DFT results

At the r2SCAN+rVV10 level, Zn and Si co-doped wurtzite AlN (8.33% and 8.33% of cation sites, respectively) ((0001) film, ε_xx = ε_yy = +1%, single SQS cell (Al40Zn4Si4N48), lowest unconstrained switching pathway found, 48 f.u. switched) shows a volume per cation site (at the transition state) of 21.38 Å³, a c/a ratio (at the transition state) of 1.608 and a calculated band gap (at the transition state) of 3.53 eV.

At the r2SCAN+rVV10 level, wurtzite AlN with 27.1% Sc on the cation sublattice ((0001) film, in-plane biaxial strain -1%, a single quasi-random Al35Sc13N48 configuration) shows a volume per cation site of 22.38 Å³, a c/a ratio of 1.583, a mean internal parameter u of 0.3864 and a mean in-plane stress (positive if tensile) of -3.5 GPa.